Simulation summary

Crystal	Space group	Theory	Remark	Result
FrKF2	R-3m	PBEsol	doubtful	hole effective mass (harmonic mean over directions) 3.228 m_e
KNbO6Y2	R3	r²SCAN+D3(BJ)	doubtful	hole effective mass (harmonic mean over directions) 2.628 m_e
SnGe3S8	P-4	PBEsol	-	hole effective mass (harmonic mean over directions) 0.587 m_e; polycrystalline shear modulus in the Voigt-Reuss-Hill approximation 11.97 GPa; Young's modulus (Voigt–Reuss–Hill average) 29.63 GPa; c11 35.46 GPa; c12 -0.56 GPa
InN4Sc2Y	Pmmm	TM	doubtful	hole effective mass (harmonic mean over directions) 0.603 m_e
MgPb3S4	R-3m	LDA	doubtful: the gap is so narrow that the bands may be inverted	hole effective mass (harmonic mean over directions) 0.163 m_e
BeKP2Rb3	R3m	r²SCAN+D3(BJ)-ATM	doubtful	hole effective mass (harmonic mean over directions) 2.261 m_e
BeCd2S2Se2Zn	Pm	r²SCAN+D3(BJ)-ATM	-	hole effective mass (harmonic mean over directions) 0.426 m_e
LiTe2Y	R3m	rVV10	-	hole effective mass (harmonic mean over directions) 1.012 m_e; polycrystalline shear modulus in the Voigt-Reuss-Hill approximation 3.59 GPa; Young's modulus (Voigt–Reuss–Hill average) 10.22 GPa; c11 30.34 GPa; c12 19.92 GPa
GeNiO3	R-3	HSEsol	doubtful	hole effective mass (harmonic mean over directions) 2.205 m_e
Ba2GeSe6Si	C2	WC	doubtful	hole effective mass (harmonic mean over directions) 0.996 m_e
CCaMnO6Si	R3	r²SCAN+rVV10	doubtful	hole effective mass (harmonic mean over directions) 5.500 m_e
BiLaO6Ti	P312	r2SCAN	doubtful: two programs disagree under PBEsol	hole effective mass (harmonic mean over directions) 4.439 m_e
CsNaGe2F6	Pm	r²SCAN+D3(BJ)-ATM+SOC	doubtful	hole effective mass (harmonic mean over directions) 1.869 m_e
CaCu2Te2	P-3m1	LDA	-	hole effective mass (harmonic mean over directions) 0.221 m_e
MgGeS2	R-3m	r²SCAN-L	-	hole effective mass (harmonic mean over directions) 0.516 m_e
Li5HBr3F	Cm	PBEsol	doubtful	hole effective mass (harmonic mean over directions) 0.815 m_e
Sn3Pt2S8Se2	P3m1	optB86b-vdW	doubtful: the gap is so narrow that the bands may be inverted	hole effective mass (harmonic mean over directions) 1.517 m_e
LiPtTaZn	F-43m	WC	-	hole effective mass (harmonic mean over directions) 0.327 m_e
CsGaMg2Se4	I-42m	r²SCAN+D3(BJ)-ATM	-	hole effective mass (harmonic mean over directions) 0.766 m_e
Cd2Pb3S3Te2	R3m	LDA	-	hole effective mass (harmonic mean over directions) 0.461 m_e
AgAuGa2Se4	P2/m	r2SCAN	-	hole effective mass (harmonic mean over directions) 0.677 m_e; Γ-point frequency of the computational cell's topmost phonon branch 284.5 1/cm; formation energy referenced to the P42/m phases of AuGaSe2 and AgGaSe2 1.129 meV atom⁻¹
ClPbTeTl	R3m	rSCAN	-	hole effective mass (harmonic mean over directions) 0.391 m_e
As3Cd2PSi2	C2	HISS+SOC	-	hole effective mass (harmonic mean over directions) 0.224 m_e
Cd2Hg2MgSe5	R3m	r²SCAN+SOC	doubtful: the gap is so narrow that the bands may be inverted	hole effective mass (harmonic mean over directions) 0.096 m_e